Calculated properties

[MACE-MPA-0 (machine-learned potential)] orthorhombic RbKIn2PbSn [Imm2, #44]: energy of formation = -0.21 eV/atom
[r2SCAN+SOC] Ta4NbMo [Amm2]: volume = 17.5 Å³/atom
[LDA] trigonal Ni2CuIn3 [P-3m1, #164]: calculated band gap = 0.00 eV
[GGA-PBEsol] tetragonal MgZnO2 [P-4m2, #115], under uniaxial strain of +2% in the [001] direction: volume = 11.9 Å³/atom
[r²SCAN] trigonal Ba2ZnF6 [P-3m1, #164], under uniaxial strain of +1.5% in the [0001] direction (remark: without LO-TO splitting): top optical phonon = 451 cm-1
[HSE06] Ga5PAs4 [I-4m2], -0.8% biaxial strain in the (001) plane: strain normal to the (001) plane = 0.674 %
[AM05] rhombohedral MgCd2Hg2S5 [R3m, #160]: energy of formation = -0.55 eV/atom
[MS1] Sr2Bi2O7 [Imma], -2.4% uniaxial strain along [001], other dimensions held: calculated smallest direct gap = 1.143 eV
[r2SCAN+D3(BJ)] trigonal K2Ga2S3Te [P3m1, #156], at 1 GPa: volume = 28.6 Å³/atom
[r²SCAN] tetragonal BaCaSe2 [P4/mmm, #123]: transverse speed of sound in a polycrystal = 2.490 km/s, elastic Debye temperature = 258.9 K
[GGA-PBEsol] rhombohedral SrCa3N2F2 [R-3m, #166]: mean electron mass = 0.39 m_e
[GGA-PBEsol] tetragonal Ta3NbV2C6 [P4mm, #99]: volume = 10.3 Å³/atom
[r2SCAN+D3(BJ)-ATM] V2CuS4 [Imm2], at 5 GPa: density of states within about 0.2 eV of the Fermi level = 0.615 states/eV per atom
[AM05] orthorhombic Cd4HgSe2Te3 [Imm2, #44] (remark: doubtful: the gap is so narrow that the bands may be inverted): hole mass (harmonic mean over directions) = 0.077 m_e
[PET-OMat-S+D3(BJ) (machine-learned potential)] rhombohedral Ga4AlPAs4 [R3m, #160]: shear modulus (Hill average) = 40.75 GPa, Young's modulus (Hill average) = 102.4 GPa, elastic constant C11 = 131.9 GPa, elastic constant C12 = 42.54 GPa, elastic constant C13 = 34.58 GPa, elastic constant C33 = 141.8 GPa
[GGA-PBEsol] orthorhombic CdZn3SeTe3 [Pmm2, #25], with the lattice vectors of MgZn3SeTe3 (remark: doubtful): mean electronic relative permittivity = 8.768, long-wavelength refractive index (mean over directions) = 2.961
[HSE06] ZnY3C [Pm-3m] (remark: doubtful: it includes the strain energy of another functional's geometry): energy of formation = -0.35 eV/atom
[r²SCAN] CdIn2GeAs4 [I-42m]: shear modulus (Hill average) = 29.53 GPa, Young's modulus (Hill average) = 75.88 GPa, elastic constant C11 = 86.46 GPa, elastic constant C12 = 44.69 GPa, elastic constant C13 = 46.37 GPa, elastic constant C33 = 81.23 GPa
[r²SCAN] hexagonal LiCdP [P6_3mc, #186]: hole mass (harmonic mean over directions) = 0.223 m_e
[r²SCAN] tetragonal LuSc3Zn2In2 [I4mm, #107]: energy of formation = -0.48 eV/atom
[r2SCAN+SOC] tetragonal Mg4LaGa3 [P4/mmm, #123]: volume = 22.5 Å³/atom
[HSE06] hexagonal ZrN [P-62m, #189]: density of states within about 0.2 eV of the Fermi level = 0.518 states/eV per atom
[HSE06] hexagonal TiVAlN [P-6m2, #187]: density of states within about 0.2 eV of the Fermi level = 0.488 states/eV per atom
[GGA-PBEsol] monoclinic GaAlS2Se [Cm, #8], under uniaxial strain of -1.2% in the [010] direction: calculated smallest direct gap = 1.887 eV